Computed values

| formula | symmetry | case | theory | remark | result |
|---|---|---|---|---|---|
| LaYSiGeO₇ | P1 | biaxially strained by +3.6% in the (010) plane, cell otherwise fixed | r2SCAN meta-GGA | doubtful | hole mass (harmonic mean over directions) 2.816 m_e |
| ZnMgGe₂O₆ | R3 | - | DFT-LDA | doubtful | hole mass (harmonic mean over directions) 2.485 m_e |
| GaLuO₃ | P6₃/mmc | - | GGA-PBEsol | - | hole mass (harmonic mean over directions) 1.123 m_e |
| MgCaNH | I4₁md | - | DFT-LDA | doubtful | hole mass (harmonic mean over directions) 1.334 m_e |
| Al₇InN₈ | P4/mmm | biaxially strained by +3% in the (001) plane, cell otherwise fixed | GGA-PBEsol | - | hole mass (harmonic mean over directions) 0.462 m_e; energy relative to the unstrained cell 25.75 meV/atom; mean in-plane stress, positive in tension 14.27 GPa |
| Cd5Se4Te | I-4m2 | - | PBEsol+D3(BJ) | - | hole mass (harmonic mean over directions) 0.137 m_e |
| InSc₃N₄ | Cmmm | biaxially strained by +2.4% in the (001) plane, cell otherwise fixed | GGA-PBEsol | - | hole mass (harmonic mean over directions) 0.359 m_e; energy relative to the unstrained cell 19.52 meV/atom; mean in-plane stress, positive in tension 10.76 GPa |
| Al₂Tl₂SSe₃ | P3m1 | - | PBEsol+D3 | - | hole mass (harmonic mean over directions) 0.190 m_e |
| Ag₃AsSe₃ | R3c | biaxially strained by +2.25% in the (0001) plane, cell otherwise fixed | GGA-PBEsol | - | hole mass (harmonic mean over directions) 0.467 m_e; energy relative to the unstrained cell 5.004 meV/atom; mean in-plane stress, positive in tension 1.709 GPa |
| ZrLi₂TeO₆ | R3 | - | LDA+SOC | - | hole mass (harmonic mean over directions) 2.328 m_e |
| Ga₄CdMgO₈ | F4̄3m | - | rSCAN | doubtful | hole mass (harmonic mean over directions) 1.095 m_e |
| InKRb₂F₆ | Fm3̄m | +3.6% biaxial strain parallel to (001) | GGA-PBE | doubtful | hole mass (harmonic mean over directions) 2.411 m_e |
| AlInN₂ | Cm | - | LAK | - | hole mass (harmonic mean over directions) 1.476 m_e |
| ZrHf₂S₃Se₃ | - | two-dimensional (2D) nanosheet, +2% uniaxial strain along the shortest lattice vector | GGA-PBEsol | - | hole mass (harmonic mean over directions) 0.206 m_e; energy relative to the unstrained cell 3.364 meV/atom; uniaxial stress, positive in tension 1.413 N/m |
| ferroelectric LiTaO3 | R3c | +2.4% biaxial strain in the (11-20) plane, other dimensions held | vdW-DF-cx | doubtful | hole mass (harmonic mean over directions) 2.005 m_e |
| germanium(II) sulfide | - | two-dimensional (2D) nanosheet, -0.8% in-plane uniaxial strain perpendicular to the shortest lattice vector | DFT-LDA | - | hole mass (harmonic mean over directions) 0.178 m_e |
| CdSnO3 | R32 | -3% biaxial strain in the (0001) plane | PBE+D3(BJ) | doubtful: the gap is so narrow that the bands may be inverted | hole mass (harmonic mean over directions) 1.478 m_e |
| SnHfO₄ | P2/c | - | GGA-PBE | doubtful | hole mass (harmonic mean over directions) 4.000 m_e |
| ZnMg₆Se₇ | R3̄m | - | GGA-PBE | - | hole mass (harmonic mean over directions) 0.618 m_e |
| HfGe₂Si₃N₈ | C2 | biaxially strained by -3% in the (001) plane, cell otherwise fixed | GGA-PBEsol | doubtful | hole mass (harmonic mean over directions) 1.259 m_e |
| PbSiCl6 | C2 | -1.2% uniaxial strain along [100] | RPBE+D3 | - | hole mass (harmonic mean over directions) 2.506 m_e |
| Al₃As₂Sb | P3m1 | - | r²SCAN+D3(BJ) | - | hole mass (harmonic mean over directions) 0.303 m_e |
| aluminum orthoniobate | P4̄m2 | - | AM05 | doubtful | hole mass (harmonic mean over directions) 1.042 m_e |
| InHF₂ | P4/mmm | - | PBEsol+D3(BJ) | - | hole mass (harmonic mean over directions) 0.565 m_e |